Computed values

When an added Ge atom in a-Ru46W28N26 (relaxed from the largest voids, mean over sites) is calculated with r2SCAN meta-GGA (remark: not checked against measurements; a learned potential made the glass; an estimate, as the glass settled further at some sites), the solution energy relative to bulk Ge is 0.14 eV. We ran RPBE + harmonic transition-state theory on rescaled r2SCAN geometries and vibrations on an excess carbon atom in a-W4N (mean over cells, no tunneling) (remark: not checked against measurements; the glass itself settled at a site, which makes this unsure; a cell of the glass isn't fully settled; the settled glass's own saddles weren't calculated, which makes the barrier unsure; a most stable site has a host atom moved to another place, and a lower one may have been missed; for H in metallic glasses such barriers are mostly above the measured ones; a learned potential made the glass; may be off by several orders of magnitude) and found that its log₁₀ D (D in m²/s) at 25 °C is -44.7, its log₁₀ D (D in m²/s) at 100 °C is -37.1 and its log₁₀ D (D in m²/s) at 400 °C is -23.5. When the reaction Ge-O-H* + TiCl4 → Ge-O-TiCl3* + HCl (next cycle's ligand exchange; following O-H* + GeCl4 → O-GeCl3* + HCl and then O-GeCl3* + H2O → O-GeCl2(OH)* + HCl and then O-GeCl2(OH)* + H2O → O-GeCl(OH)2* + HCl and then O-GeCl(OH)2* + H2O → O-Ge(OH)3* + HCl; the grafted Ge is bonded to one O of the surface) on α-cristobalite SiO2(101) with 4.9 single silanols per nm² (1.63 nm² cell) is calculated with r2SCAN+rVV10, the TS bond length of the new H-Cl bond is 1.46 angstrom, the TS bond length of the new Ti-O bond is 1.88 angstrom, the saddle-point distance R(O···H) of the bond broken in the reaction is 1.31 angstrom, the saddle-point distance R(Ti···Cl) of the bond broken in the reaction is 2.76 angstrom and the imaginary wavenumber of the transition state (lower limit) is 615 cm^-1. We ran PBEsol (partly with r2SCAN force constants) + T-matrix and Boltzmann transport on a substitutional gadolinium impurity at the indium site (Gd_In) in zinc-blende indium(III) arsenide (F-43m) (neutral) (remark: the same calculation in r2SCAN missed its lab check; the host's gap nearly or wholly closes in this functional) and found that its defect concentration for a 10% reduction in lattice thermal conductivity at 300 K is 4.3e+18 cm^-3 and its defect concentration for a 50% reduction in lattice thermal conductivity at 300 K is 1e+20 cm^-3. We ran r2SCAN meta-GGA on W substituting for Ru at the (110) antiphase boundary in ruthenium aluminide (Pm-3m) (with a shift of 1/2[1-11], after sliding sideways from the ideal structure) and found that its relaxation volume at a bulk-like site far from the fault plane is 5.3 Å³. When an orthorhombic (Pca2_1) Hf0.5Zr0.5O2(001) ferroelectric capacitor with Ti-terminated TiN(111) electrodes at zero bias (8 cation planes thick, ordered alloy, rock-salt TiN strained to fit the film, abrupt single-domain model, polarization counted from cubic fluorite, with La in place of all the outermost cations and 1/2 O removed for each outermost cation at its top interface, polarized away from the top interface, planes counted from the interface that the polarization points away from) is calculated with r2SCAN+rVV10 (remark: not checked against measurements; the film became distorted at an interface), the cation–anion polar displacement along the film normal in cation plane 2 is 0.38 angstrom, the cation–anion polar displacement along the film normal in cation plane 3 is 0.22 angstrom, the cation–anion polar displacement along the film normal in cation plane 4 is 0.23 angstrom, the cation–anion polar displacement along the film normal in cation plane 5 is 0.23 angstrom, the cation–anion polar displacement along the film normal in cation plane 6 is 0.23 angstrom and the cation–anion polar displacement along the film normal in cation plane 7 is 0.15 angstrom. We ran DD-RSH-CAM on a substitutional iron impurity at the yttrium site (Fe_Y) in cubic yttrium(III) oxide (Ia-3) (on the 8a site with 6 O neighbours at a mean 2.28 Å) (remark: this method missed its lab check on levels) and found that its no-phonon line energy for hole trapping by the defect in charge state -1 is 4.65 eV, its reorganization energy for hole capture by the q = -1 defect is 1.45 eV, its mean phonon energy Eph for capture of a hole by the -1 charge state is 57 meV, its Huang–Rhys factor (lower bound) for hole capture in the -1 charge state is 25.5, its classical activation energy for non-radiative capture of a hole by the defect with charge -1 is 1.76 eV and its emission peak energy for radiative hole capture in charge state -1 is 3.20 eV. We ran HSE06 (relaxed in HSE06) on O-site F in amorphous Ga-Zn mixed oxide ([Ga]:[Zn] = 1:5) (at an O site originally bonded to Ga at 1.87 Å, Zn at 2.02 Å, Zn at 2.03 Å, Zn at 2.12 Å) (remark: a learned potential made the glass; not checked against measurements; one site in one model; includes a lasting rearrangement of the glass) and found that its Fermi level, counted upwards from the conduction band minimum, at which the ion takes two electrons and parts into a neutral O vacancy and a distant ion (charge +1) is 0.65 eV. We ran rev-vdW-DF2//r2SCAN+rVV10 on the reaction Br(g) → Br(surface) on initially clean Pd(111) after adsorption of 3.8 Br atoms per nm² (0.79 nm² cell) (remark: r2SCAN+rVV10 missed its lab check; its electronic state is in doubt; r2SCAN+rVV10's magnetism here may be an artefact) and found that its coverage-averaged reaction energy, 0 → this coverage is -3.08 eV. When one impact of a neutral 50 eV Ar atom on rearranged NH2/NH-functionalized a-Si3N4 surface (incident at 55° from the normal, on a line that passes 1.34 Å from H 2.4 Å below the top and 1.36 Å from N 3.0 Å below the top, slab at 0 K, depths below the host's highest atom, negative above it) is calculated with r2SCAN molecular dynamics (remark: one trajectory, not a mean; a learned potential made the glass), the instantaneous penetration depth of the projectile at 0.8 fs is -0.64 angstrom, the instantaneous penetration depth of the projectile at 5 fs is -0.26 angstrom, the instantaneous penetration depth of the projectile at 9.2 fs is 0.11 angstrom, the instantaneous penetration depth of the projectile at 13.4 fs is 0.48 angstrom, the instantaneous penetration depth of the projectile at 17.6 fs is 0.84 angstrom and the instantaneous penetration depth of the projectile at 22 fs is 1.19 angstrom. We ran harmonic transition-state theory on RPBE//rev-vdW-DF2 on the reaction Ti(N(CH3)2)2Cl2* → Ti(N(CH3)2)2Cl* + Cl* on Al-terminated Al3Ti(110) precovered with 8.6 Cl per nm² (1.4 nm² cell) (remark: the surface itself rearranges; the layer rearranges into a higher form than its reference, and a lower one may exist; may include a further rebuilding of the surface; the layer is metastable; only an estimate, as no saddle converged; may be too fast, as any rise to the separated fragments isn't counted) and found that its log10 of the reactive sticking probability at 300 °C, assuming no blocking by the layer is -26.1. When tetragonal (P42/nmc) Hf0.5Zr0.5O2 with Ag on 6.25% of the cation sites and compensating vacancies on 4.69% of the O sites (stress-free, one quasi-random Hf15Zr15Ag2O61 cell) is calculated with HSE06 on r2SCAN+rVV10 geometries (remark: the same calculation in r2SCAN+rVV10 missed its lab check; the tetragonal cell is distorted, and is tetragonal only on average), the relative energy with respect to the ferroelectric Pca2_1 phase is -21.9 meV per formula unit. When an O atom (neighbours Ga at 1.93 Å (which has 4 O), In at 2.20 Å (5 O), In at 2.37 Å (5 O), In at 2.42 Å (6 O); 3.18 Å from the defect) at an O vacancy (charge 0; the missing O was bonded to 2 In and 2 Ga; nearest metals Ga at 1.7 Å, In at 2.3 Å, Ga at 2.4 Å, In at 2.5 Å and Ga at 3.5 Å) in amorphous In-Ga oxide (In:Ga = 3:1) (1 eV broadening, energy scale calibrated to ZnO's measured peak) is calculated with LAK with a full core hole on r2SCAN geometries (remark: such values missed their lab check; a learned potential made the glass; the structure isn't a minimum in HSE06; it may ionize in a larger cell), the X-ray absorption onset E_onset at the O K edge (0.25 Mb criterion) is 531.80 eV, the centroid energy of the O K-edge absorption spectrum between 528 and 548 eV is 537.91 eV, the 1st peak energy in O K-XANES (of 2 peaks) is 533.2 eV and the energy of the 2nd of 2 maxima in the oxygen K-edge X-ray absorption spectrum is 539.1 eV. When a short-circuited capacitor of tetragonal P4mm BaTiO3 (001) between a SrO-terminated SrRuO3(001) bottom electrode and a Pt(001) top electrode (17 cation planes thick, ending in TiO2, cubic perovskite SrRuO3 and fcc Pt strained to fit the film, abrupt single-domain model, polarized away from the top interface) is calculated with r2SCAN+rVV10 (remark: not checked against measurements; sensitive to spin; a band edge is near the Fermi level in r2SCAN+rVV10, so carriers may spill into the film), the electric displacement field at the center of the film is 32.3 μC cm⁻². When an ordered monolayer of the phosphonic acid C18H39O3P (R-PO(OH)2 → RPO3* + H2, R = octadecyl) on (111) face of bare iridium (3.93 molecules per nm², 1 per cell) is calculated with rev-vdW-DF2 (remark: not checked against measurements), the bare-surface work function Φ0 is 5.78 eV. We ran r2SCAN+rVV10//rev-vdW-DF2 on Si-terminated NbSi2(10-12) with 13.7 Si per nm² preadsorbed plus adsorbed atomic Cl (1.53 nm² cell) (remark: the same calculation in rev-vdW-DF2 missed its lab check on clean surfaces; the surface itself rearranges; the layer has a lower arrangement that the search missed) and found that its Ead (negative = bound) is -3.82 eV and its ΔΔE_ads vs. clean surface (positive = weaker binding) is -0.01 eV. When a Ga atom (bonded to 5 O; 3.35 Å from the defect) at interstitial H (charge +1; as a hydroxyl; nearest metals Zn at 2.5 Å, In at 2.7 Å, Zn at 2.7 Å, In at 2.8 Å and Ga at 3.1 Å) in a-InGaZnO (In:Ga:Zn = 2:3:1) is calculated with LAK on r2SCAN geometries (remark: such values missed their lab check; a learned potential made the glass; includes a lasting rearrangement of the glass), the ⁷¹Ga quadrupolar coupling constant C_Q is -12.6 MHz. When InAlP2 in space group P-4m2 doped to 1.4×10²¹ cm⁻³ with Se on the P sublattice (6.25% of sites) (ordered alloy, periodic array of neutral dopants, at the undoped r2SCAN lattice, no spin-orbit coupling) is calculated with r2SCAN meta-GGA (remark: not checked against measurements), the free-electron density normalized to the dopant density (n/N_dop) is 1. When an ordered monolayer of the phosphonic acid C6H2F5O3P (R-PO(OH)2 → RPO3H* + H*, R = pentafluorophenyl, H* on a surface anion) on clean rutile SnO2 (110) surface is calculated with BEEF-vdW on rev-vdW-DF2 geometries (remark: this kind of calculation missed its lab check; sensitive to the slab's thickness; at one density or more, protons moved, so the layer isn't quite the equation's product), the grafting density σ with minimum energy per molecule (σ = 1.86, 2.33 or 3.11) is 1.86 molecules/nm². When a substitutional nitrogen impurity at the oxygen site adjacent to a substitutional carbon impurity at the oxygen site (N_O–C_O) in α-aluminium oxide (R-3c) (charge +1, C1 symmetry, atom: the defect's N, with 1 C and 3 Al as neighbours) is calculated with r2SCAN meta-GGA (remark: the ground state's spin is unsure), the ωE (stiffest axis, all other atoms clamped) is 851 cm^-1, the Einstein wavenumber along the intermediate principal axis (all other atoms fixed) is 641 cm^-1 and the Einstein wavenumber along the softest principal axis (all other atoms fixed) is 566 cm^-1. When the elementary step O3* → O2* + O* on O-covered Rh(111) with 9.9 preadsorbed O atoms per nm² (1.01 nm² cell) is calculated with rev-vdW-DF2 (remark: this method missed its lab check on clean surfaces' barriers; the layer rearranges into a higher form than its reference, and a lower one may exist; the saddle has no imaginary mode on a rigid slab; the search may have missed a lower arrangement of the layer), the activation barrier for the back reaction starting from separately adsorbed products is 1.75 eV. When C on Ge's site next to a vacancy of Ge in diamond-cubic Ge (Fd-3m) (at the measured lattice, charge -1, spin 1/2, about Cs symmetry, nucleus: Ge with 4 Ge at 2.44 to 2.45 Å, 6.43 Å from the atom with the most spin) is calculated with r2SCAN on HSE06 geometries (remark: sensitive to the k-mesh), the atomic spin population (Voronoi partitioning) is 0.010 electrons. We ran r2SCAN+rVV10//rev-vdW-DF2 on SiCl4 adsorbed on Co/Si-terminated CoSi(100) precovered with 1.3 iPr-amd per nm² (1.56 nm² cell, iPr-amd: N,N'-diisopropylacetamidinate) (remark: the same calculation in rev-vdW-DF2 missed its lab check on clean surfaces; the slab's lower magnetic state isn't used; the clean surface's cell may differ in width) and found that its ΔΔE_ads vs. clean surface (positive = weaker binding) is 0.15 eV. We ran HSE06 hybrid DFT on a substitutional zirconium impurity at the hafnium site adjacent to a substitutional titanium impurity at the hafnium site (Zr_Hf–Ti_Hf) in hafnium dioxide (Pca21) (charge -1, spin 1/2, about C1 symmetry, nucleus: O with 2 Hf at 2.01 to 2.10 Å and 1 Ti at 2.11 Å, 2.11 Å from the atom with the most spin) (remark: the electron may be partly the host's own) and found that its oxygen-17 hyperfine interaction tensor eigenvalue closest to zero is 0.21 MHz, its ¹⁷O principal hyperfine coupling constant (middle by magnitude) is 4.44 MHz, its oxygen-17 hyperfine interaction tensor eigenvalue farthest from zero is 4.62 MHz and its core-polarisation term of the isotropic ¹⁷O HFCC is -0.16 MHz.